First-principles data

Q: What does r²SCAN give for orthorhombic Tb<sub>3</sub>OsO<sub>7</sub> in Cmcm, orthorhombic?
A: The electron m* (∥ c) is 0.62 m0, the effective electron mass in the a direction is 6.4 m0 and the b-axis electron effective mass is 13 m0.

Task: estimate the r²SCAN+rVV10 shifted to the HSE06 gap result for Rb3Hg2Cl7 in I4/mmm.
Answer: calculated E<sub>onset</sub> − E<sub>g</sub> 1.40 eV, optical absorption edge at 10 μm⁻¹ (direct transitions only) 3.49 eV, α<sub>direct</sub> at λ = 589 nm 0.00 per μm and η<sub>max</sub> of an ideal 0.5 μm thick solar cell (direct transitions only) 2.1 %